According to r²SCAN+rVV10, a neutral P atom on C's site in H-covered diamond(110) (1.07 nm² cell) (remark: a carrier lies partly on the slab's underside; its electronic state is in doubt) has a net Bader charge on the P atom in the second atomic layer of 3.13 e, a Bader charge of P in the second subsurface layer of 3.20 e, a q_Bader(P), fourth atomic layer of 3.22 e and a q_Bader(P), fifth atomic layer of 3.23 e.